At the N12-SX level, FrScSe$_2$(11$\bar{2}$0) surface (space group P6$_3$/mmc, No. 194) (film thickness 8.0 Å) shows a computed smallest direct gap of 2.779 eV.
According to DFT-r2SCAN, Ga$_2$AlInAs$_2$Sb$_2$ (space group C2/m, No. 12) has a mean distance from Al to its 4 nearest neighbours of 2.593 Å and a mean distance from In to its 4 nearest neighbours of 2.706 Å.
At the DFT-PBEsol level, sulfur replacing chlorine (site 2 of 2) in ordered CsCl$_{0.75}$Br$_{0.25}$ (space group Cmmm, No. 65) (1-in-12 replacement) shows a computed widest gap near the Fermi level of 3.290 eV and a computed gap between filled and empty levels of 0.279 eV.
According to DFT-PBEsol, ScZrRuFe(110) surface (space group F$\bar{4}$3m, No. 216) (film thickness 6.7 Å) has a mean distance to the nearest neighbour of 2.673 Å, a distance between the film's outermost nuclei of 4.694 Å and a shortest distance between two atoms of 2.625 Å.
According to MS0, the (100) surface of AuAsTe (space group C2/m) (11.8 Å film) has a work function of 4.68 eV.
According to DFT-PBEsol, a neutral titanium-on-gallium antisite in Ti$_5$InGa$_2$ (space group I4/mcm, No. 140) (32-atom simulation cell, with respect to the elemental phases) has a formation energy of 1.24 eV.
According to DFT (LDA), tin dioxide (space group C2/m, No. 12) (remark: doubtful: it includes the strain energy of another functional's geometry) has a formation energy of -1.79 eV per atom. As measured, SnO2 (rutile, P42/mnm) has a formation enthalpy of -138.8 kcal/mol.
At the evGW0@r2SCAN level, Ba2SeTe (space group Pmmn) shows a computed band gap of 2.92 eV.
According to DFT-PBEsol, niobium monosulfide (space group P$\bar{3}$m1, No. 164) has a lattice constant a of 3.250 Å and a lattice constant c of 6.603 Å.
At the DFT-r2SCAN level, Sc$_6$Sn$_2$S (space group P$\bar{3}$m1, No. 164) shows a density of states within about 0.4 eV of the Fermi level of 1.001 states/eV per atom.
According to DFT-r2SCAN, Cs$_2$SnBrI$_3$ (space group Immm, No. 71) has a lattice constant a of 5.851 Å, a lattice constant b of 6.187 Å and a lattice constant c of 19.39 Å.
At the DFT-HSE06 level, a neutral tungsten-on-rhodium antisite (next to 10 Rh and 2 W) in WRh$_5$ (space group P$\bar{6}$2m, No. 189) (36-site supercell, μ_Rh at the Rh-rich limit) (remark: doubtful: it includes the strain energy of another functional's geometry) shows a formation energy of 0.78 eV.